Calculated properties

Formula & Space group & System & Functional & Frequency at which the normalised accumulated lattice thermal conductivity for 100 nm crystallites reaches 50% [cm⁻¹] & Frequency at which the normalised accumulated lattice thermal conductivity for 100 nm crystallites reaches 90% [cm⁻¹] \\
\hline
zirconium selenite & P2_1/c, no. 14 & absolute temperature 300 K & r²SCAN & 58 & 291 \\
Ce3Au3Bi4 & I-43d & at 600 K & r2SCAN+rVV10 & 27 & 56 \\